Simulation summary

Within r²SCAN, ZnO (P63mc) with Ga on 6.25% of the Zn sites (2.6×10²¹ cm⁻³) (periodic array of neutral dopants, at the undoped r2SCAN lattice, no spin-orbit coupling) (remark: not checked against measurements) is found to have a dopant scattering potential for electrons (rms matrix element times cell volume, between states 0.60 Å⁻¹ apart and 1.05 eV from the band edge) of 41 eV Å³. SnO2 (P42/mnm) with Zr on 3.12% of the Sn sites (8.6×10²⁰ cm⁻³) (periodic array of neutral dopants, at the undoped r2SCAN lattice, no spin-orbit coupling) was studied in LAK on r²SCAN geometries (remark: not checked against measurements), where its dopant scattering potential for electrons (rms matrix element times cell volume, between states 0.66 Å⁻¹ apart and 1.28 eV from the band edge) equals 68 eV Å³. InAs (F-43m) with Si on 1.56% of the In sites (2.8×10²⁰ cm⁻³) (periodic array of neutral dopants, at the undoped r2SCAN+rVV10 lattice, no spin-orbit coupling) was studied in r²SCAN (remark: not checked against measurements), where its dopant scattering potential for electrons (rms matrix element times cell volume, between states 0.45 Å⁻¹ apart and 1.25 eV from the band edge) equals 190 eV Å³. Zn-site-doped ZnO (P63mc, [Al]/([Al]+[Zn]) = 6.25%, N_Al = 2.6×10²¹ cm⁻³) (periodically doped with neutral impurities, r2SCAN cell parameters from before doping, excluding SOC) was studied in LAK on r²SCAN geometries (remark: not checked against measurements), where its dopant scattering potential for electrons (rms matrix element times cell volume, between states 0.60 Å⁻¹ apart and 1.05 eV from the band edge) equals 16 eV Å³. Within TASK on r²SCAN geometries, bulk SnO2 (P42/mnm) in which Zr substitutes for 4.17 mol% of the Sn (dopant density 1.1×10²¹ cm⁻³) (periodically doped with neutral impurities, r2SCAN cell parameters from before doping, excluding SOC) (remark: not checked against measurements) is found to have a dopant scattering potential for electrons (rms matrix element times cell volume, between states 0.65 Å⁻¹ apart and 1.50 eV from the band edge) of 67 eV Å³. Within LAK on r²SCAN geometries, InGaZnO4 (R3m) with Nb on 6.25% of the Ga sites (7.7×10²⁰ cm⁻³) (crystal with Ga and Zn in separate layers, periodic array of neutral dopants, at the undoped r2SCAN lattice, site symmetry m, no spin-orbit coupling) (remark: not checked against measurements; another form is close in energy, and other methods may prefer it) is found to have a dopant scattering potential for electrons (rms matrix element times cell volume, between states 0.60 Å⁻¹ apart and 1.09 eV from the band edge) of 45 eV Å³. heavily doped InGaZnO4 (R3m) in which 1.4×10²¹ zirconium atoms per cm³ replace 11.1% of the zinc atoms (periodically doped crystal, Ga and Zn segregated by layer, neutral dopants, cell held at the pristine r2SCAN size and shape, no spin-orbit interaction) was studied in HSE06 on r²SCAN geometries (remark: not checked against measurements), where its dopant scattering potential for electrons (rms matrix element times cell volume, between states 0.73 Å⁻¹ apart and 1.51 eV from the band edge) equals 9 eV Å³. heavily doped InGaZnO4 (R3m) in which 1.4×10²¹ hafnium atoms per cm³ replace 11.1% of the zinc atoms (periodically doped crystal, Ga and Zn segregated by layer, neutral dopants, cell held at the pristine r2SCAN size and shape, no spin-orbit interaction) was studied in r²SCAN (remark: not checked against measurements), where its dopant scattering potential for electrons (rms matrix element times cell volume, between states 0.73 Å⁻¹ apart and 1.51 eV from the band edge) equals 8 eV Å³. Within r²SCAN, the F-43m phase of InAs with Sn-for-In substitution at 6.25% of the In positions (doping level 1.1×10²¹ cm⁻³) (regular array of uncharged dopant atoms, r2SCAN+rVV10-optimized cell of the undoped host, spin-orbit effects omitted) (remark: not checked against measurements) is found to have a dopant scattering potential for electrons (rms matrix element times cell volume, between states 1.03 Å⁻¹ apart and 1.19 eV from the band edge) of 82 eV Å³. SiGe (F-43m) with Sn replacing 3.12% of the Si atoms (7.3×10²⁰ cm⁻³) (ordered-alloy model without spin-orbit coupling, periodic arrangement of neutral dopant atoms, undoped bulk r2SCAN cell dimensions) was studied in r²SCAN (remark: not checked against measurements), where its dopant scattering potential for electrons (rms matrix element times cell volume, between states 0.57 Å⁻¹ apart and 0.04 eV from the band edge) equals 21 eV Å³. Within HSE06 on r²SCAN geometries, the F-43m phase of InAs with Ge-for-In substitution at 6.25% of the In positions (doping level 1.1×10²¹ cm⁻³) (regular array of uncharged dopant atoms, r2SCAN+rVV10-optimized cell of the undoped host, spin-orbit effects omitted) (remark: not checked against measurements) is found to have a dopant scattering potential for electrons (rms matrix element times cell volume, between states 1.03 Å⁻¹ apart and 1.19 eV from the band edge) of 130 eV Å³. Within r²SCAN, heavily doped InGaZnO4 (R3m) in which 3.1×10²¹ scandium atoms per cm³ replace 25% of the indium atoms (periodically doped crystal, Ga and Zn segregated by layer, neutral dopants, cell held at the pristine r2SCAN size and shape, no spin-orbit interaction) (remark: not checked against measurements) is found to have a dopant scattering potential for electrons (rms matrix element times cell volume, between states 1.12 Å⁻¹ apart and 2.69 eV from the band edge) of 9 eV Å³.